First-principles data

At the r²SCAN+rVV10 level, a surface Ru atom (bonded to H and 9 Ru, and to Si of the adsorbate; 0.1 Å above the adsorbate-free surface's top heavy atom) beside reacted SiH2 (split into SiH (on Ru) and H (on Ru)) on clean Ru(0001) surface (adsorbate coverage of 0.99 per nm²) (remark: other products may be lower) shows a ruthenium–hydrogen bond length of 1.81 angstrom, a min. Ru-Ru bond distance of 2.62 angstrom, a longest Ru-Ru bond distance of 2.83 angstrom and a Ru–Si bond length to the adsorbate of 2.37 angstrom.